Calculated properties

Compound & Symmetry & System & Functional & Remark & Result \\
\hline
C-doped AlSb (F-43m, 6.25% of Sb sites substituted, 1.1×10²¹ cm⁻³) & - & non-SOC calculation, ordered array of charge-neutral dopants, undoped r2SCAN+rVV10 cell parameters & TASK on r2SCAN geometries & the same calculation in HSE06 missed its lab check & optical (conductivity) effective mass of holes 0.439 mₑ; unscreened free-carrier plasma energy 1.83 eV \\
hexagonal La$_2$O$_3$ & P$\bar{3}$m1 & O$_\text{i}$, spin state with total moment 0 μB for defect charge 0 and 1 μB for defect charge -1, metastable form of the defect at charge 0 & HISS & a lower electronic state was found; one charge is never the lowest (negative U); one vibration describes it poorly; from an extrapolated curve; such barriers missed their lab check, and real ones can be far lower & classical e⁻ capture barrier (CCD curve crossing, q$_{initial}$ = 0) 0.16 eV; Marcus-theory energy barrier to electron capture, initial charge 0 0.04 eV \\
SiI$_3$N(CH$_3$)$_2$(a) → N(CH$_3$)$_2$(a) + SiI$_3$(a), Ti$_5$Si$_3$(0001), Si/Ti termination & - & - & RPBE//rev-vdW-DF2 & not checked against measurements; the program warned about an electronic state & reaction energy at infinite separation of the adsorbed species -2.22 eV \\
t-phase Hf$_{0.5}$Zr$_{0.5}$O$_2$ (P42/nmc) with 6.25% Ba (cation-site basis) and 3.12% compensating O vacancies (O-site basis) & - & epitaxially strained to the (111) plane of the polar phase at 0% biaxial strain, in its own lowest-energy orientation, single Hf$_{15}$Zr$_{15}$Ba$_2$O$_{62}$ SQS & DFT (PBEsol) & not checked against measurements; the tetragonal cell is distorted, and is tetragonal only on average & computed bandgap energy (counting any defect levels) 3.90 eV \\
aqueous cleavage of the Si-N bond of Si(OSi(OH)3)(OH)2-NHSiH3 (a cluster model of nitride with silica on it) by H2PO4⁻ & - & 3 additional explicit H₂O, etchant at 1 mol L⁻¹, associative reaction path & LC-ωPBE-D3(BJ)/SMD//B3LYP-D4 & this method missed its lab check; the change with temperature is unreliable; ωB97M-V's Si-N barriers are far below those from measured etch rates & log10(k$_{Eyring}$/s⁻¹) per bond at 80 °C with 1 mol/L etchant 5.5; log10(k$_{Eyring}$/s⁻¹) per bond at 160 °C with 1 mol/L etchant 4.5 \\
fluorite CaF$_2$ & - & nearest-neighbor Y$_\text{Ca}$–Vac$_\text{F}$ pair, charge 0, atom: F with 1 Y at 2.32 Å and 3 Ca at 2.40 to 2.41 Å, 2.3 Å from the defect & HSE06 ΔSCF on r2SCAN geometries & such values missed their lab check, which had only other elements & F 1s binding energy shift with respect to the pristine bulk 0.23 eV \\
diamond (C) & - & Ru$_\text{C}$, charge -1, spin 1/2, about C3v symmetry, nucleus: C with 4 C at 1.54 to 1.56 Å, 3.1 Å from the atom with the most spin, mean of 3 alike & DD-PBE0 on HSE06 geometries & - & ¹³C Fermi contact term a 9.30 MHz; b(¹³C) (where A∥ = a + 2b) 0.53 MHz; atomic spin population (Voronoi partitioning) 0.004 electrons \\
cation-deficient wurtzite Al$_{0.75}$Sc$_{0.25}$N with 2.08% of cation sites vacant to compensate Si on 6.25% of cation sites & - & (0001) epitaxial film, biaxial strain of -1%, alloy modelled by one Al$_{32}$Sc$_{12}$Si$_3$N$_{48}$ SQS, spatially uniform P reversal passing through hexagonal BN-like layers & DFT (LDA) & not checked against measurements & switching barrier E$_b$ 308.4 meV per formula unit; energy difference between the reversed and initial states at fixed dopant positions -2.2 meV per formula unit; P$_{sp}$ (half the switching charge along c) 122.5 μC/cm² \\
zincblende Si$_{0.5}$Ge$_{0.5}$ & F$\bar{4}$3m & Co$_\text{Si}$, an ordered alloy, charge 0, spin 1/2, about C3v symmetry, nucleus: Ge with 4 Si at 2.39 to 2.40 Å, 6.05 Å from the atom with the most spin, mean of 3 alike & r2SCAN on HSE06 geometries & may be spin-contaminated & atomic spin population (Voronoi partitioning) 0.013 electrons \\
Ta-site Sb in amorphous Ta$_{50}$N$_{32}$O$_{18}$ & - & site average & PBEsol on r2SCAN geometries & not checked against measurements; a learned potential made the glass; other atoms move most in some hops; only 2 sites gave a value; sites were chosen for an easy hop of the host's atom & migration barrier into a neighboring Ta vacancy 1.29 eV \\
Si(100)-(2×1), with one H on each dimer atom & - & etch step (*Si)2(*SiH)Si• + BCl3(g) → (*Si)2(*SiH)SiCl + BCl2(g) (the dangling bond taking Cl from BCl3), 1.18 nm² cell & HSE06-D3(BJ)//r2SCAN+rVV10 & its k-points omit Γ, so the gap may be too wide & computed E$_g$ of the thin slab before reaction, surface states included 1.47 eV; HOMO level of the slab before the etch step (E$_{vac}$ = 0) -5.29 eV; vacuum-aligned LUMO level of the starting slab -3.82 eV; computed electronic gap of the thin slab model at the TS geometry, counting surface states 1.35 eV; computed thin-slab band gap including surface states after the reaction step and removal of any gaseous product 2.10 eV; highest occupied orbital energy ε$_{HOMO}$ of the slab relative to E$_{vac}$ (post-step, any volatile product removed) -5.71 eV \\
bare Ta(110) slab & - & O atom (bonded to C, and to 2 Ta of the surface) of intact adsorbed hexafluoroacetylacetone (enol), at a coverage of 0.81/nm² & r2SCAN+rVV10 & - & d(O–C) 1.42 angstrom; minimum O–Ta bond distance to the substrate 2.09 angstrom; d$_{max}$(O–Ta_surf) 2.13 angstrom; height above the topmost non-hydrogen atom of the adsorbate-free surface 1.6 angstrom \\
subsurface interstitial B under the Si-terminated hexagonal MoSi2(10-11) surface & - & 1.4 B atoms/nm², most stable site 2.15 to 4.3 Å deep & BEEF-vdW on rescaled rev-vdW-DF2 geometries & the same calculation in rev-vdW-DF2 missed its lab check on pure metals & energy change on absorbing one boron atom from BH$_3$ gas, leaving 3/2 H$_2$ in the gas phase (negative if energy is released) 0.44 eV; energy difference ΔE with respect to B at the surface adsorption site 1.20 eV \\
amorphous ZrSiO4 & - & one Kr atom, at one cell's bottleneck, in a ring of 2 Zr, 4 Si and 6 O atoms, centred 1.66 Å from the nearest atom of the undisturbed glass, closest contact Kr to O 2.57 Å, at the transition state & r2SCAN+rVV10 & a learned potential made the glass; bonds of the glass change & highest harmonic vibrational wavenumber of the guest in the rigid glass 240 1/cm; 2nd highest harmonic normal-mode frequency of the gas species with the glass network fixed 140 1/cm \\
subsurface interstitial O under the ferromagnetic Ni(111) surface & - & the most weakly bound atom of an adsorbed layer of 4.2 O atoms/nm² (2 per cell), with the others left on the surface, most stable site 2.15 to 4.3 Å deep & rev-vdW-DF2 & - & O vibrational frequency (lowest of three modes, frozen lattice) 434 1/cm; O vibrational frequency (second highest of three modes, frozen lattice) 449 1/cm; highest of the three O normal-mode frequencies in a rigid host 468 1/cm \\
(111) surface of germanium with one H atop every top-layer Ge atom & - & etch step I(g) → I (on its neighbour Ge), with the surface's Ge-Ge (the named bond) parted, which frees GeI3 (the first reaction of I• near the Ge-Ge back bond of (*Ge)GeI3), periodic surface cell, 1.25 nm² in area & transition-state theory on HSE06-D3(BJ)//r2SCAN+rVV10 & this method missed its lab check on barriers; a barrierless path may exist; a lower path may exist; another bond may react more easily; semilocal DFT tends to lower or remove radicals' barriers & log10 of the surface reaction rate constant in s⁻¹ at 25 °C, from the adsorbed state -1.2; log10 of the surface reaction rate constant in s⁻¹ at 250 °C, from the adsorbed state 4.7; log10 of the surface reaction rate constant in s⁻¹ at 600 °C, from the adsorbed state 7.9 \\
Rh & Fm$\bar{3}$m & random substitution of rhodium by palladium, c = 5.8/100 per lattice site, no phonons, direction-averaged & PBEsol + Kubo-Greenwood & - & ρ$_{res}$ 3.9 micro-ohm cm; ratio of residual resistivity ρ$_0$ to defect content 0.68 μΩ cm per % of sites \\
solid-state Ga(iPr-guan)3 & - & hypothetical P$\bar{1}$ molecular crystal with 2 formula units in the primitive cell, packing taken from the In analog & rev-vdW-DF2 & this method missed its lab check on differences between like compounds & zero-point energy difference (gas − solid) -3.7 kJ mol⁻¹ \\
oxygen interstitial close to the amorphous Al$_2$O$_3$/amorphous In$_3$GaZn$_2$O$_8$ interface & - & 2.2 Å deep in amorphous Al$_2$O$_3$ measured from interface 1, +2 state with 1 Al, 1 In and 1 O neighbours, -2 state with 2 Al and 1 In neighbours & HISS & one site in one model; the defect moves or rebonds away from this site; not converged with the cell's size; its depth differs with its charge; the same calculation in HSE06 missed its lab check & (-1/-2) charge transition level above the VBM of amorphous In$_3$GaZn$_2$O$_8$ 2.59 eV \\
a shorted capacitor of wurtzite Al0.67Sc0.33N (0001) between Pt(111) electrodes & - & 8 cation planes thick, ordered alloy with zigzag chains of the rarer cation, fcc Pt strained to fit the film, single domain, with 1/3 F added for each outermost cation at its top interface, polarized toward the top interface, at the interface that the polarization points away from & r2SCAN+rVV10 & not checked against measurements & height of the first electrode layer above the film's outermost cations 2.56 angstrom; rumpling of the electrode's first atomic plane 0.40 angstrom; net Bader charge on the half of the electrode adjacent to the interface 0.45 e/nm²; average Bader charge of the film's outermost N atoms -1.84 e; maximum N–cation rumpling at the film's termination (positive for N outward) 0.49 angstrom \\
Mo$_3$Al & Pm$\bar{3}$n & Ca$_\text{Al}$ & RPBE on r2SCAN geometries & not checked against measurements & dissolution energy of Ca with elemental bulk Ca and Al as reference states 4.73 eV \\
AlH(CH$_3$)Cl/NiAl(100) (Al-terminated) & - & - & RPBE//rev-vdW-DF2 & the same calculation in rev-vdW-DF2 missed its lab check & adsorption energy ΔE$_{ads}$ (exothermic negative) -1.86 eV; ΔE$_{form}$ (ref. Al(s), CH$_4$(g), HCl(g), H$_2$(g)) -1.85 eV \\
CdTe (space group F-43m) doped with 2.3×10²⁰ cm⁻³ P occupying 1.56% of the Te sublattice & - & non-SOC calculation, ordered array of charge-neutral dopants, undoped r2SCAN+rVV10 cell parameters & TASK on r2SCAN geometries & not checked against measurements & hole Fermi energy E$_v$ − E$_F$ of the undoped host at equal hole density in the rigid-band approximation 0.081 eV; density of states at E$_F$ with the host bands unperturbed and E$_F$ shifted to give the same hole concentration 4.3e+21 per eV per cm³ \\
hafnon (HfSiO$_4$) & - & nearest-neighbor La$_\text{Hf}$–H$_\text{i}$ pair, charge -1, spin 1/2, about C1 symmetry, nucleus: O with 1 Si at 1.63 Å, 1 Hf at 2.11 Å and 1 La at 2.50 Å, 1.91 Å from the atom with the most spin & hybrid DFT (HSE06) & this charge is never the stable one & ¹⁷O hyperfine coupling (A$_{xx}$ + A$_{yy}$ + A$_{zz}$)/3 -57.9 MHz; anisotropic ¹⁷O hyperfine coupling constant b (A∥ = a + 2b) -27.0 MHz; ¹⁷O NQCC -3.55 MHz; η$_Q$ 0.46; atomic spin population (Voronoi partitioning) 0.151 electrons; l = 0 projected spin population in the atom's PAW sphere 0.008 electrons \\
interstitially incorporated K in amorphous SnO$_2$ & - & charge +1, Fermi level at the gap centre, ⟨lowest-energy site⟩ averaged over the simulation cells & DFT (r2SCAN) & not checked against measurements; a learned potential made the glass & solution energy relative to bulk K -2.97 eV; solution energy relative to a free K atom -3.82 eV \\
hexagonal GaN & - & nearest-neighbor B$_\text{Ga}$–Li$_\text{Ga}$ pair, M$_{tot}$ = 1 μ_B at q = -1, M$_{tot}$ = 0 μ_B at q = -2 & HISS + one-dimensional multiphonon theory with HSE06 coupling & depends on where the coupling is taken; such values missed their lab check badly, and real capture can be far faster & direct multiphonon-emission cross section for conduction-band electron capture at 300 K, q = -1 1e-24 cm² \\
MgO & Fm$\bar{3}$m & Co$_\text{Mg}$, M$_{tot}$ = 1 μ_B at q = +2, M$_{tot}$ = 0 μ_B at q = +1 & HISS + one-dimensional multiphonon theory with HSE06 coupling & the spin is unsure; other routes probably dominate; such values missed their lab check badly, and real capture can be far faster & direct multiphonon hole capture cross-section at 300 K, charge state +1 2e-23 cm² \\
4H-SiC & - & nearest-neighbor Be$_\text{Si}$–Cl$_\text{C}$ pair, 4H polytype, charge +1, on the C site with 4 Si at 1.89 Å and the Si site with 4 C at 1.89 to 1.90 Å, atom: Be with 3 C at 1.80 to 1.81 Å and 1 Cl at 2.25 Å, part of the defect & DFT (r2SCAN) & - & ground-state Bader charge of Be 1.64 e \\
TaN & P$\bar{6}$2m & Ni$_\text{Ta}$, most favorable crystallographically distinct site, rich conditions limited only by the pure elements or spontaneous vacancies, no other intermetallics or compounds included & RPBE on r2SCAN geometries & not checked against measurements; may not be converged with the cell's size & solution energy of Ni under Ta-rich conditions, relative to bulk Ni 3.10 eV; solution energy of Ni under N-rich conditions, relative to bulk Ni 1.13 eV \\
zincblende GaP & - & I$_\text{P}$ & r2SCAN with HSE06 band edges & a charge may not be stable & ZPL for capture of a valence-band hole (initial charge state +1) 1.68 eV; lattice relaxation energy for hole capture by the +1 charge state 0.39 eV; average phonon energy ⟨ħω⟩ for hole trapping at a defect of charge +1 21 meV; lower limit on the Huang–Rhys factor for hole capture by a center of charge +1 18.7; classical activation energy for non-radiative capture of a hole by the defect with charge +1 1.08 eV; full width at half maximum of the emission band at 300 K for hole capture at charge +1 0.34 eV \\
aqueous HF cleaving the Si-O bond of Si(C(CH$_3$)$_3$)(OH)$_2$-OSiH$_3$ (low-k film or silane monolayer, cluster model) & - & 3 additional explicit H₂O, etchant at 1 mol L⁻¹, associative reaction path & ωB97M-V/C-PCM//B3LYP-D4 & this method missed its lab check & maximum Gibbs energy rise from the reactants or any minimum to a later transition state at 25 °C 85.7 kJ mol⁻¹; log10(k$_{Eyring}$/s⁻¹) per bond at 25 °C with 1 mol/L etchant -2.2 \\
the aqueous equilibrium [Ga(C2H8N2)2(H2O)2]³⁺ + C2H8N2 ⇌ [Ga(C2H8N2)3]³⁺ + 2 H2O & - & ligand, in any protonation state: ethylenediamine & ωB97M-V/SMD//B3LYP-D4 with 12 explicit outer waters & this method missed its lab check; the method's mean absolute error on like measurements is 2.5 log units; a structure keeps a stray imaginary mode & binding constant expressed as log10 K at 25 °C 9.3; Δ$_r$G⦵(25 °C) -53.2 kJ mol⁻¹ \\